Simulation summary

Q: What does DFT-r2SCAN give for an In atom (bonded to 6 O at 2.08 to 2.54 Å) in underdense amorphous InGaZnO4 of density 5.24 g/cm³ (defect-free, quenched sample 5) (remark: such values missed their lab check, which had only other elements; a learned potential made the glass)?
A: The quadrupole coupling constant C_Q of ¹¹⁵In is 159 MHz and the electric field gradient asymmetry parameter is 0.72.